DFT results

CsCuZnSe2 [Cmme]; r2SCAN; cell parameter a 6.240 Å; unit-cell parameter b 14.18 Å; unit-cell parameter c 6.255 Å
hexagonal MoVSe₂Te₂ [P6̄m2], tantalum on the vanadium site (Ta_V), sublattice concentration 1/4; r2SCAN+D3(BJ); cell parameter a 3.462 Å; unit-cell parameter c 13.44 Å; average distance from the dopant site to its 6 nearest neighbors 2.580 Å; volume change per atom 1.872 %
monoclinic copper zinc silicon sulfide [Pc], antimony on the silicon site (Sb_Si), sublattice concentration 1/4; r2SCAN; cell parameter a 6.179 Å; unit-cell parameter b 6.443 Å; unit-cell parameter c 9.683 Å; average distance from the dopant site to its 4 nearest neighbors 2.515 Å; volume change per atom 3.442 %
cubic Li₃SrTa₄O₁₂ [Im3̄], gold on the lithium site (Au_Li), sublattice concentration 1/6; r2SCAN; cell parameter a 7.714 Å; average distance from the dopant site to its 4 nearest neighbors 2.334 Å; volume change per atom 2.545 %
tetragonal Ti₄MoRh₃ [P4/mmm]; r2SCAN; cell parameter a 3.127 Å; unit-cell parameter c 12.28 Å; calculated density 8.244 g/cm3; ⟨d_NN⟩ 2.661 Å; mean interatomic distance between molybdenum and its 8 nearest neighbouring atoms 2.676 Å
tetragonal BaMg₂AgGa [I4mm], lanthanum on the barium site (La_Ba), sublattice concentration 1/5; r2SCAN; cell parameter a 4.685 Å; unit-cell parameter c 11.69 Å; average distance from the dopant site to its 16 nearest neighbors 3.625 Å; volume change per atom -2.248 %
trigonal PdPtSn [P31m]; r2SCAN; cell parameter a 7.318 Å; unit-cell parameter c 3.365 Å
cubic PtIn₂ [Fm3̄m], cadmium on the platinum site (Cd_Pt), 12.5% Cd doping; r2SCAN; cell parameter a 6.458 Å; average distance from the dopant site to its 8 nearest neighbors 2.914 Å; volume change per atom 2.175 %
monoclinic ordered PbS₀.₄Se₀.₂Te₀.₄ [C2]; r2SCAN; cell parameter a 7.673 Å; unit-cell parameter b 22.07 Å; unit-cell parameter c 4.390 Å
hexagonal WRh₃ [P6₃/mmc], silver on the tungsten site (Ag_W), sublattice concentration 1/6; r2SCAN; cell parameter a 5.463 Å; unit-cell parameter c 4.371 Å; average distance from the dopant site to its 12 nearest neighbors 2.757 Å; volume change per atom 0.592 %
orthorhombic VCl₂I [Amm2]; r2SCAN+D3(BJ); cell parameter a 6.083 Å; unit-cell parameter b 11.95 Å; unit-cell parameter c 6.395 Å
CaPdSeO6 [P312]; HSE06; cell parameter a 4.968 Å; unit-cell parameter c 5.049 Å; calculated density 4.947 g/cm3; ⟨d_NN⟩ 1.875 Å; shortest interatomic distance d_min 1.791 Å